Calculated properties

With r²SCAN, we obtain for a (0001) slab of rhombohedral CaHf3N4 (calcium hafnium nitride) [R-3m, #166] a surface energy of 1.69 J m⁻².
With r²SCAN, we obtain for a (101) slab of scheelite-type cerium(IV) germanate a surface energy of 1.07 J m⁻².
Calculations on a (101) slab of tetragonal potassium perruthenate (KRuO4) [I41/a, #88] with r²SCAN yield a surface energy of 0.23 J m⁻².
With r²SCAN, we obtain for a (331) slab of luzonite-type In0.25Ga0.75P [P-43m, #215] (remark: may be polar) a surface energy of 1.03 J m⁻².
Calculations on a (001) slab of orthorhombic NbRe intermetallic [Cmmm, #65] with r²SCAN yield a surface energy of 3.12 J m⁻².
With r²SCAN, we obtain for a (010) slab of triclinic RuCa16Si7O32 [P1, #1] a surface energy of 1.00 J m⁻².
With r2SCAN+rVV10, we obtain for a (01-1) slab of triclinic NaHf5Te10 (sodium hafnium telluride) [P-1, #2] a surface energy of 0.19 J m⁻².
Calculations on a (101) slab of tetragonal Co4Pt intermetallic [I4/m, #87] with r2SCAN+rVV10 yield a surface energy of 2.63 J m⁻².
With r²SCAN, we obtain for a (001) slab of orthorhombic FeZn2 intermetallic [Cmcm, #63] a surface energy of 1.38 J m⁻².
With r²SCAN, we obtain for the (10-2) surface of Mg4In5Ga [P-1] a surface energy of 0.45 J m⁻².
With r2SCAN+rVV10, we obtain for the (110) surface of ScIn2 [Cmmm] a surface energy of 1.24 J m⁻².
Calculations on a (10-14) slab of rhombohedral CuSiAsTe [R3m, #160] with r2SCAN+rVV10 yield a surface energy of 0.51 J m⁻².
With r²SCAN, we obtain for a (001) slab of orthorhombic Y3Mg2Ru intermetallic [Cmmm, #65] a surface energy of 0.87 J m⁻².
With r²SCAN, we obtain for a (100) slab of triclinic La8RuV7O32 (lanthanum ruthenium vanadium oxide) [P1, #1] (remark: may be polar) a surface energy of 0.59 J m⁻².
Calculations on a (001) slab of α-diplatinum silicide with RPBE yield a surface energy of 1.18 J m⁻².
Calculations on a (001) slab of orthorhombic Y4IrCu3 intermetallic [Pmm2, #25] with r²SCAN yield a surface energy of 0.93 J m⁻².